{"compound": "MgNb2Rh3", "space_group": "#123", "method": "DFT-PBEsol", "volume [Å³ per atom]": 15.2}
{"compound": "ordered Hf1.5Zr0.5N", "space_group": "#164", "system": "O-for-N substitution (O_N) (next to 6 Hf), substitution level 1/12", "method": "SevenNet-0 (machine-learned potential)", "substitution energy [eV]": -0.77}
{"compound": "(100) CaPt2AlSi surface", "space_group": "#129", "system": "film thickness 4.1 Å", "method": "PET-OMat-S (machine-learned potential)", "surface energy [J/m²]": 0.99}
{"compound": "MgH2OCl2", "space_group": "Pnma", "system": "(100) surface, 13.2 Å film", "method": "TASK", "ionization potential [eV]": 7.77}